First-principles data

With r2SCAN, we obtain for NiHf11O24 [P-1, #2] (species: CO2) an energy given off on taking up CO2 of 0.36 eV per molecule and a mass that the first step takes up as CO2 of 1.8 %.